Computed values

According to PET-OMAD-S (machine-learned potential), ordered InP0.5As0.5 (#6) (+0.5% biaxial strain in the (100) plane) has an E_strained − E_unstrained of 0.461 meV/atom and a ⟨σ∥⟩ (tension positive) of 0.541 GPa.

According to DFT (r2SCAN), Al5B2P2As5 (#160) (+2% biaxial strain in the (0001) plane) has a length of lattice vector a of 3.876 Å, a c-axis length of 65.32 Å, a D_calc of 3.477 g/cm³, a mean nearest-neighbor separation of 2.295 Å, a shortest P–neighbor distance in the first coordination shell of 2.313 Å and a longest P bond length in the first coordination shell of 2.371 Å.

According to PET-OMat-S (machine-learned potential), LiAg2TlSe2 (#164) has a lowest q = 0 optical phonon frequency ν_opt (minus sign if imaginary) of 25.34 cm-1.

At the DFT (r2SCAN) level, TiNiPt2AlGa (#38) shows a calculated bandgap energy of 0.0 eV.

According to rev-vdW-DF2, TiSnPtS6 (R3) has a cell volume per atom of 21 A^3/atom.

At the DFT (PBEsol) level, Sc3Ni4Zn2 (#12) shows an average DOS within approximately ±0.2 eV of the Fermi level of 0.571 states/eV per atom, a Voigt–Reuss–Hill shear modulus of 41.56 GPa, a polycrystalline Young's modulus (Hill) of 111.8 GPa, a ν (Hill average) of 0.344, a polycrystalline longitudinal sound velocity of 5.217 km/s and a vt (polycrystal) of 2.541 km/s.

At the DFT (PBEsol) level, Hf2SiNi4Ge4 (#71) shows an average DOS within approximately ±0.4 eV of the Fermi level of 0.453 states/eV per atom, a Voigt–Reuss–Hill shear modulus of 67.85 GPa, a polycrystalline Young's modulus (Hill) of 177.4 GPa, a ν (Hill average) of 0.307, a polycrystalline longitudinal sound velocity of 5.082 km/s and a vt (polycrystal) of 2.681 km/s.

At the hybrid DFT (HSE06) level, TaNbCo4Al2 (#123) shows a net magnetization of 0.5 μB/atom.

At the DFT (r2SCAN) level, Na3NiO2 (#136) shows a D_calc of 2.931 g/cm³, a mean nearest-neighbor separation of 2.051 Å, a length of lattice vector a of 5.492 Å, a c-axis length of 5.998 Å and an average first-shell bond length around the Na site of 2.395 Å.

At the SevenNet-0 (machine-learned potential) level, ordered Si2.5Sn1.5C (#8) (+2% uniaxial strain along [010], other dimensions held) shows an E_strained − E_unstrained of 3.201 meV/atom and an axial stress under uniaxial loading (tensile positive) of 2.512 GPa.

At the DFT (PBEsol) level, Zn4S2SeTe (#156) (-2% uniaxial strain along [0001]) shows a cell volume per atom of 22 A^3/atom.

According to HSE12s, YAgAl (#187) has a cell volume per atom of 22 A^3/atom.

According to DFT (r2SCAN), Mg2Ir2Ga3 (#12) (-1.2% biaxial strain in the (001) plane) (remark: doubtful) has an E_strained − E_unstrained of 2.360 meV/atom.

According to DFT (PBEsol), CsCd4Bi3 (#123) (-1.2% uniaxial strain along [110]) has an average DOS within approximately ±0.2 eV of the Fermi level of 0.197 states/eV per atom, an E_strained − E_unstrained of 0.303 meV/atom and an axial stress under uniaxial loading (tensile positive) of -0.196 GPa.

At the hybrid DFT (HSE06) level, LuAlH6 (#166) (at 4 GPa) shows a calculated bandgap energy of 3.1 eV.

According to DFT (PBEsol), cooperite (platinum(II) sulfide) (+1.5% biaxial strain in the (001) plane, other dimensions held) has a lowest q = 0 optical phonon frequency ν_opt (minus sign if imaginary) of 105.8 cm-1.